PbSi7C2Ge6 [Imm2], +1.6% uniaxial strain along [001], other dimensions held; r²SCAN+rVV10; near-Fermi-level density of states (DOS, window half-width ≈ 0.4 eV): 0.194 states/eV per atom
delafossite YCuO2 [R-3m], +4.5% shear strain between [11-20] and [1-100]; DFT (r2SCAN) (remark: without LO-TO splitting); top zone-centre optical mode: 679 cm⁻¹
cubic HfV2O7 [Pa-3]; DFT (PBEsol); theoretical min. direct gap: 2.691 eV
Sr2ScSbO6 [I4/m], +1.6% biaxial strain in the (110) plane, other dimensions held; DFT (PBEsol) (remark: without LO-TO splitting); top zone-centre optical mode: 733 cm⁻¹